Simulation summary

Formula, Functional, Shortest bond from adsorbate Ru to surface Ru [Å], Shortest bond from adsorbate C to surface Ru [Å], Ru-C bond length within the adsorbate [Å], C-C bond length within the adsorbate [Å]
Ru(10-15) with adsorbed Ru(CH₂CHCHCH), rev-vdW-DF2, 2.47, 2.15, 2.06, 1.44